Relaxed structures from a DFT study of Au on Ga's site at the As core of the 30° Shockley partial in GaAs (F-43m)

They can include metastable forms and reference structures, such as a clean host or a free molecule. Learned potentials proposed many of the starting structures, and made any amorphous part.

The defect in the dipole's cell (As288AuGa287, charge -3, net moment 1 μB), relaxed in r2SCAN:
576
Lattice="21.4436 -19.6645 0.9696 20.3312 19.6645 -0.8532 0 0 16.0337" pbc="T T T"
As 12.49 9.403 -0.36
Ga 28.726 10.237 -0.283
As 17.192 6.13 -0.186
As 24.152 6.125 -0.152
Ga 19.509 6.94 -0.152
Ga 26.458 6.944 -0.204
As 19.485 9.391 -0.163
As 26.429 9.391 -0.207
Ga 14.822 10.211 -0.233
Ga 21.801 10.206 -0.155
As 14.851 12.674 -0.205
Ga 17.249 3.677 -0.123
Ga 24.215 3.675 -0.099
As 21.802 12.655 -0.119
Ga 17.184 13.486 -0.129
Ga 24.113 13.477 -0.144
As 24.132 15.915 -0.071
As 17.247 15.941 -0.043
Ga 19.581 16.776 -0.013
As 12.995 -0.462 0.076
Ga 26.857 -2.855 0.236
Ga 12.979 -2.919 0.259
As 29.292 -6.929 0.401
Ga 10.738 -6.309 0.449
As 10.761 -3.915 0.449
As 31.64 -3.58 0.394
Ga 31.621 -6.062 0.494
As 8.395 -7.002 0.603
Ga 6.092 -2.891 0.696
Ga 33.998 -2.805 0.862
As 6.156 -0.478 0.891
Ga 3.953 0.4 0.961
As 41.203 -0.426 1.112
Ga 38.926 0.41 1.169
As 4.261 2.856 1.233
As 34.159 -0.363 1.282
Ga 6.642 3.654 1.372
As 6.64 6.142 1.38
Ga 34.492 3.747 1.509
As 34.531 6.187 1.539
Ga 8.98 6.933 1.562
Ga 11.327 10.26 1.616
As 9.574 -0.598 1.698
As 11.413 2.786 1.7
As 32.19 2.996 1.676
As 13.685 6.127 1.721
Ga 29.91 7.002 1.673
As 29.895 9.436 1.695
Ga 13.712 3.66 1.792
As 27.623 6.138 1.791
Ga 16.007 6.941 1.802
As 15.999 9.401 1.784
As 22.965 9.394 1.844
Ga 18.323 10.213 1.838
Ga 25.277 10.219 1.806
As 25.276 12.664 1.839
As 18.432 2.857 1.905
As 25.38 2.859 1.91
Ga 20.739 3.673 1.917
Ga 27.677 3.684 1.85
As 20.68 6.126 1.861
Ga 22.991 6.943 1.853
As 18.339 12.67 1.877
Ga 20.661 13.491 1.897
As 23.218 -0.417 2.047
As 30.039 -0.404 1.954
Ga 11.757 0.334 2.002
Ga 25.516 0.406 2.008
As 20.713 15.944 1.981
Ga 23.037 16.783 1.965
As 16.295 -0.416 2.085
Ga 18.58 0.406 2.054
As 18.733 -16.79 2.214
Ga 21.054 -15.966 2.188
As 21.043 -3.686 2.187
Ga 16.404 -2.869 2.201
Ga 23.352 -2.868 2.191
As 21.115 -13.507 2.259
Ga 16.505 -12.67 2.314
Ga 23.442 -12.694 2.277
As 16.507 -10.221 2.334
As 23.455 -10.232 2.296
Ga 18.817 -9.407 2.292
Ga 25.779 -9.411 2.342
As 18.792 -6.955 2.271
As 25.766 -6.952 2.309
Ga 14.157 -6.156 2.337
Ga 21.102 -6.139 2.257
As 14.118 -3.707 2.282
As 28.049 -3.674 2.284
Ga 30.37 -2.817 2.32
Ga 28.092 -6.131 2.379
Ga 9.571 -2.953 2.359
Ga 32.168 0.656 2.377
As 30.45 -10.249 2.483
Ga 11.884 -9.442 2.459
As 11.869 -7.011 2.477
As 32.792 -6.926 2.534
Ga 7.244 -6.138 2.62
As 7.25 -3.708 2.676
Ga 35.134 -6.146 2.757
As 35.189 -3.689 2.845
Au 7.551 0.471 2.79
Ga 37.547 -2.889 2.942
As 2.841 -0.422 2.983
Ga 0.567 0.409 3.038
As 37.783 -0.436 3.155
Ga 35.505 0.366 3.25
As 7.833 2.88 3.364
As 35.619 2.855 3.463
Ga 10.147 3.633 3.615
As 10.188 6.117 3.591
Ga 33.383 6.994 3.562
As 12.505 9.431 3.648
Ga 31.085 3.851 3.691
As 31.053 6.264 3.68
Ga 12.499 6.958 3.697
Ga 28.739 10.243 3.717
As 14.923 2.855 3.837
As 28.841 2.865 3.842
As 17.187 6.126 3.823
Ga 26.465 6.957 3.801
As 19.488 9.393 3.845
As 26.435 9.405 3.799
Ga 14.832 10.234 3.776
As 14.851 12.695 3.807
As 21.914 2.856 3.932
Ga 17.239 3.669 3.888
Ga 24.215 3.675 3.908
As 24.159 6.128 3.855
Ga 19.505 6.939 3.857
Ga 21.805 10.213 3.852
As 21.817 12.664 3.888
Ga 17.184 13.495 3.884
Ga 24.131 13.496 3.859
As 24.182 15.94 3.936
Ga 22.053 0.405 4.04
Ga 28.911 0.385 3.979
As 17.238 15.949 3.978
Ga 19.572 16.779 4
As 12.778 -0.44 4.112
As 19.762 -0.416 4.06
As 26.626 -0.418 4.056
Ga 15.07 0.405 4.053
As 22.199 -16.79 4.183
Ga 17.584 -15.967 4.236
Ga 24.547 -15.979 4.203
As 17.573 -3.689 4.209
As 24.529 -3.688 4.219
Ga 19.872 -2.868 4.18
As 17.646 -13.507 4.301
As 24.6 -13.511 4.28
Ga 19.961 -12.689 4.27
Ga 26.936 -12.69 4.345
As 19.971 -10.23 4.294
Ga 15.351 -9.407 4.348
Ga 22.29 -9.415 4.295
As 15.327 -6.961 4.333
As 22.268 -6.958 4.271
Ga 17.628 -6.139 4.274
Ga 24.587 -6.142 4.298
Ga 12.931 -2.886 4.273
Ga 26.846 -2.862 4.253
As 13.052 -10.237 4.438
As 26.953 -10.221 4.36
As 29.298 -6.928 4.41
As 10.638 -3.681 4.446
As 31.657 -3.578 4.4
Ga 29.287 -9.405 4.463
Ga 10.681 -6.135 4.463
Ga 31.628 -6.062 4.501
As 8.388 -6.982 4.599
Ga 6.156 -2.833 4.755
As 6.365 -0.406 4.846
Ga 34.039 -2.843 4.856
Ga 32.252 0.652 4.86
Ga 4.098 0.385 4.983
As 41.159 -0.422 5.138
Ga 38.874 0.411 5.208
As 4.273 2.865 5.226
As 34.373 -0.43 5.278
Ga 6.632 3.707 5.297
As 6.646 6.17 5.404
Ga 34.514 3.752 5.486
As 34.54 6.191 5.543
As 32.229 2.976 5.638
Ga 8.993 6.934 5.561
Ga 11.328 10.263 5.626
As 11.391 2.811 5.687
As 13.681 6.122 5.729
Ga 29.905 7.015 5.709
As 29.892 9.449 5.712
Ga 13.709 3.652 5.81
Ga 27.669 3.69 5.828
As 27.618 6.144 5.799
Ga 16.004 6.939 5.812
As 15.999 9.4 5.79
Ga 18.324 10.212 5.846
Ga 25.273 10.212 5.816
As 30.24 -0.348 5.948
As 18.431 2.857 5.912
As 25.374 2.859 5.918
Ga 20.739 3.672 5.925
As 20.679 6.125 5.867
Ga 22.991 6.941 5.858
As 22.963 9.391 5.852
As 18.345 12.667 5.882
As 25.267 12.655 5.85
Ga 20.667 13.491 5.901
Ga 18.575 0.405 6.038
Ga 25.479 0.406 6.045
As 20.721 15.944 5.982
Ga 23.044 16.786 5.957
As 16.288 -0.417 6.053
As 23.191 -0.42 6.072
Ga 11.562 0.375 6.097
As 18.723 -16.789 6.226
Ga 21.048 -15.966 6.194
As 21.038 -3.687 6.2
Ga 16.394 -2.869 6.198
Ga 23.346 -2.87 6.202
As 21.113 -13.506 6.267
Ga 16.511 -12.667 6.319
Ga 23.441 -12.689 6.28
As 16.508 -10.218 6.344
As 23.457 -10.227 6.303
Ga 18.817 -9.406 6.302
As 18.789 -6.953 6.283
As 25.776 -6.944 6.317
Ga 14.154 -6.149 6.336
Ga 21.1 -6.14 6.268
As 14.105 -3.701 6.272
As 28.073 -3.655 6.289
Ga 30.399 -2.781 6.319
Ga 11.878 -9.426 6.441
Ga 25.783 -9.406 6.351
As 11.86 -6.99 6.432
Ga 28.104 -6.118 6.386
As 30.453 -10.248 6.495
As 32.79 -6.924 6.547
Ga 9.528 -2.948 6.544
Ga 7.242 -6.186 6.636
As 7.239 -3.761 6.712
Ga 35.13 -6.143 6.778
As 35.174 -3.684 6.881
As 2.848 -0.416 6.949
Ga 7.342 0.376 6.936
Ga 37.528 -2.877 6.962
As 9.553 -0.588 7.046
Ga 0.577 0.415 7.02
As 37.703 -0.417 7.206
Ga 35.412 0.443 7.336
As 7.756 2.822 7.322
As 35.603 2.9 7.482
Ga 10.137 3.568 7.626
As 10.155 6.067 7.604
Ga 33.376 6.995 7.564
Ga 31.086 3.732 7.675
As 31.073 6.182 7.675
Ga 12.479 6.925 7.704
As 12.492 9.406 7.656
Ga 28.729 10.238 7.731
As 14.936 2.845 7.846
As 28.812 2.888 7.839
As 17.191 6.13 7.831
Ga 26.458 6.945 7.812
As 26.431 9.393 7.809
Ga 14.824 10.214 7.783
As 14.853 12.676 7.813
Ga 28.996 0.444 7.911
As 21.91 2.854 7.942
Ga 17.242 3.674 7.895
Ga 24.213 3.675 7.918
As 24.151 6.126 7.865
Ga 19.509 6.942 7.865
As 19.49 9.396 7.854
Ga 21.807 10.214 7.861
As 21.814 12.667 7.898
Ga 17.186 13.488 7.887
Ga 24.129 13.493 7.869
As 24.16 15.943 7.946
As 26.698 -0.407 8.03
As 17.249 15.942 7.975
Ga 19.584 16.776 8.003
As 12.881 -0.434 8.09
As 19.723 -0.416 8.072
Ga 15.142 0.392 8.055
Ga 22.019 0.401 8.057
As 22.202 -16.785 8.185
Ga 17.586 -15.962 8.25
Ga 24.547 -15.968 8.189
As 17.556 -3.685 8.216
As 24.539 -3.682 8.224
Ga 19.858 -2.868 8.188
As 17.646 -13.503 8.31
As 24.598 -13.504 8.285
Ga 19.961 -12.688 8.278
As 19.975 -10.23 8.301
Ga 22.293 -9.414 8.303
As 15.313 -6.958 8.339
As 22.274 -6.956 8.278
Ga 17.617 -6.137 8.282
Ga 24.593 -6.138 8.304
Ga 12.945 -2.886 8.28
Ga 26.858 -2.855 8.253
Ga 26.93 -12.679 8.36
As 13.033 -10.223 8.438
As 26.95 -10.214 8.375
Ga 15.341 -9.408 8.355
As 29.293 -6.929 8.421
As 31.64 -3.58 8.412
Ga 29.286 -9.406 8.472
Ga 10.728 -6.246 8.48
Ga 31.621 -6.063 8.513
As 10.712 -3.842 8.476
As 8.4 -7.001 8.614
Ga 6.136 -2.871 8.747
Ga 33.997 -2.805 8.879
As 6.207 -0.412 8.956
Ga 3.952 0.41 8.999
As 41.203 -0.425 9.132
Ga 38.925 0.41 9.187
As 4.23 2.87 9.239
As 34.155 -0.363 9.295
Ga 6.6 3.662 9.314
As 6.639 6.134 9.404
Ga 34.492 3.746 9.522
As 34.532 6.186 9.549
Ga 8.984 6.917 9.573
Ga 11.324 10.251 9.634
As 11.408 2.79 9.703
As 32.19 2.997 9.692
As 13.68 6.121 9.737
Ga 29.912 6.998 9.687
As 29.897 9.432 9.707
Ga 13.717 3.655 9.809
As 27.623 6.137 9.807
Ga 16.005 6.938 9.82
As 15.997 9.398 9.801
Ga 25.273 10.208 9.823
As 18.427 2.855 9.922
As 25.38 2.858 9.925
Ga 20.736 3.67 9.934
Ga 27.677 3.683 9.866
As 20.677 6.123 9.878
Ga 22.989 6.939 9.87
As 22.962 9.39 9.861
Ga 18.322 10.212 9.855
As 18.34 12.669 9.893
As 25.267 12.653 9.857
Ga 20.663 13.49 9.913
As 9.5 -0.61 9.955
As 30.038 -0.405 9.97
Ga 25.517 0.406 10.022
As 20.714 15.943 9.998
Ga 23.038 16.778 9.979
As 16.266 -0.418 10.103
As 23.219 -0.417 10.058
Ga 11.688 0.355 10.081
Ga 18.559 0.403 10.07
As 18.733 -16.79 10.231
Ga 21.053 -15.964 10.201
As 21.042 -3.687 10.2
Ga 16.393 -2.869 10.219
Ga 23.351 -2.868 10.205
As 21.113 -13.506 10.276
Ga 16.505 -12.671 10.328
Ga 23.439 -12.692 10.29
As 16.507 -10.222 10.346
As 23.454 -10.231 10.314
Ga 18.817 -9.408 10.305
As 18.792 -6.956 10.283
As 25.766 -6.95 10.329
Ga 21.102 -6.14 10.271
As 14.102 -3.698 10.292
As 28.049 -3.675 10.302
Ga 30.37 -2.818 10.338
Ga 25.777 -9.408 10.364
Ga 14.153 -6.148 10.353
Ga 28.092 -6.132 10.398
Ga 32.165 0.657 10.392
As 30.448 -10.262 10.503
Ga 11.881 -9.435 10.471
As 11.864 -6.999 10.49
Ga 9.548 -2.963 10.466
As 32.789 -6.934 10.553
Ga 7.242 -6.194 10.637
As 7.253 -3.763 10.701
Ga 35.131 -6.151 10.774
As 35.185 -3.692 10.861
Ga 7.515 0.385 10.931
Ga 37.542 -2.892 10.957
As 2.831 -0.423 11.004
Ga 0.552 0.412 11.06
As 37.773 -0.438 11.168
Ga 35.497 0.366 11.263
As 7.779 2.829 11.335
As 35.617 2.855 11.478
Ga 10.155 3.568 11.635
As 10.159 6.065 11.616
Ga 33.384 6.988 11.572
Ga 31.084 3.85 11.707
As 31.053 6.263 11.697
Ga 12.482 6.921 11.716
As 12.49 9.402 11.666
Ga 28.743 10.221 11.733
As 17.184 6.122 11.841
Ga 26.464 6.951 11.817
As 26.434 9.397 11.816
Ga 14.82 10.216 11.793
As 14.843 12.681 11.823
As 14.921 2.844 11.856
As 21.914 2.854 11.947
As 28.84 2.865 11.858
Ga 17.239 3.665 11.906
Ga 24.215 3.673 11.924
As 24.159 6.125 11.871
Ga 19.504 6.937 11.874
As 19.487 9.392 11.862
Ga 21.805 10.211 11.87
As 21.816 12.665 11.906
Ga 17.176 13.487 11.9
Ga 24.133 13.489 11.88
Ga 28.909 0.385 11.995
As 17.23 15.942 11.993
As 24.175 15.94 11.957
Ga 19.561 16.774 12.015
As 19.768 -0.419 12.063
As 26.625 -0.418 12.071
Ga 15.06 0.393 12.091
Ga 22.057 0.403 12.05
As 22.191 -16.788 12.202
Ga 24.533 -15.971 12.221
As 17.576 -3.693 12.218
As 24.528 -3.686 12.235
Ga 19.874 -2.87 12.193
As 12.756 -0.444 12.175
Ga 17.583 -15.966 12.252
As 17.644 -13.507 12.317
As 24.592 -13.508 12.299
Ga 19.958 -12.688 12.286
As 19.969 -10.23 12.309
Ga 22.287 -9.415 12.312
As 15.331 -6.966 12.341
As 22.267 -6.958 12.287
Ga 17.632 -6.143 12.287
Ga 24.584 -6.138 12.314
Ga 12.937 -2.891 12.3
Ga 26.845 -2.862 12.269
Ga 26.929 -12.7 12.369
As 13.055 -10.246 12.443
As 26.951 -10.229 12.379
Ga 15.353 -9.411 12.36
As 29.296 -6.934 12.427
As 31.655 -3.582 12.417
Ga 29.285 -9.413 12.481
Ga 10.69 -6.165 12.499
Ga 31.626 -6.067 12.518
As 10.652 -3.712 12.508
As 8.395 -7.008 12.617
Ga 6.169 -2.909 12.75
Ga 34.036 -2.845 12.872
As 6.348 -0.452 12.905
Ga 32.25 0.652 12.876
Ga 4.054 0.396 13.001
As 41.135 -0.426 13.148
Ga 38.856 0.412 13.22
As 4.251 2.861 13.249
As 34.37 -0.431 13.295
Ga 6.612 3.66 13.346
As 6.644 6.133 13.413
Ga 34.513 3.752 13.502
As 34.539 6.19 13.558
Ga 8.987 6.916 13.587
Ga 11.323 10.252 13.643
As 11.378 2.773 13.732
As 32.228 2.976 13.656
Ga 29.905 7.009 13.729
As 29.893 9.44 13.734
Ga 13.707 3.634 13.827
Ga 27.669 3.687 13.845
As 13.67 6.105 13.75
As 27.618 6.14 13.816
Ga 15.997 6.929 13.829
As 15.992 9.391 13.807
Ga 25.271 10.202 13.832
As 18.436 2.855 13.928
As 25.373 2.858 13.935
Ga 20.742 3.671 13.941
As 20.68 6.123 13.884
Ga 22.991 6.937 13.874
As 22.96 9.386 13.869
Ga 18.318 10.205 13.863
As 25.262 12.644 13.871
As 18.338 12.661 13.897
Ga 20.66 13.485 13.918
As 30.237 -0.348 13.964
Ga 18.605 0.405 14.045
As 20.709 15.937 13.996
Ga 23.028 16.778 13.98
As 16.328 -0.426 14.056
As 23.192 -0.419 14.085
Ga 25.479 0.405 14.061
As 18.719 -16.789 14.244
Ga 21.044 -15.964 14.218
As 21.039 -3.688 14.214
Ga 16.412 -2.878 14.214
Ga 23.347 -2.869 14.218
Ga 11.614 0.349 14.23
As 21.108 -13.505 14.285
Ga 16.51 -12.668 14.335
Ga 23.435 -12.69 14.304
As 23.455 -10.227 14.321
Ga 18.817 -9.407 14.319
As 18.79 -6.955 14.298
As 25.773 -6.943 14.332
Ga 21.1 -6.141 14.284
As 14.127 -3.719 14.283
As 28.071 -3.655 14.304
Ga 30.397 -2.781 14.335
As 16.508 -10.22 14.359
Ga 25.78 -9.404 14.366
As 11.881 -7.031 14.445
Ga 14.167 -6.166 14.35
Ga 28.102 -6.118 14.401
As 30.448 -10.263 14.512
Ga 11.887 -9.459 14.453
As 32.786 -6.933 14.563
Ga 7.242 -6.219 14.646
Ga 9.536 -3.024 14.608
As 7.235 -3.798 14.727
Ga 35.126 -6.149 14.794
As 35.171 -3.689 14.897
Ga 37.524 -2.879 14.978
As 2.818 -0.425 14.957
Ga 0.554 0.415 15.019
Ga 7.324 0.377 15.015
As 9.533 -0.644 15.21
As 37.698 -0.419 15.223
Ga 35.408 0.444 15.353
As 7.754 2.811 15.367
As 35.601 2.902 15.5
As 10.15 6.064 15.63
Ga 33.379 6.988 15.584
Ga 10.14 3.564 15.671
Ga 31.085 3.73 15.693
As 31.072 6.18 15.696
Ga 12.475 6.922 15.726
Ga 28.995 0.444 15.929
As 14.943 2.849 15.865
As 28.812 2.887 15.857
As 26.696 -0.406 16.049
As 21.912 2.854 15.959
As 19.736 -0.417 16.088
Ga 15.224 0.406 16.054
Ga 22.029 0.402 16.074
As 22.201 -16.788 16.205
Ga 24.55 -15.977 16.242
As 17.566 -3.689 16.235
As 24.538 -3.681 16.241
Ga 19.866 -2.868 16.205
Ga 17.584 -15.961 16.269
As 17.644 -13.502 16.329
As 24.597 -13.51 16.302
Ga 19.959 -12.687 16.299
As 19.974 -10.229 16.319
Ga 22.292 -9.413 16.322
As 22.273 -6.955 16.295
Ga 17.623 -6.142 16.301
Ga 24.592 -6.137 16.321
Ga 26.931 -12.688 16.378
As 26.95 -10.219 16.38
Ga 15.343 -9.414 16.373
As 15.32 -6.966 16.358
As 13.037 -10.234 16.46
Ga 29.284 -9.406 16.487
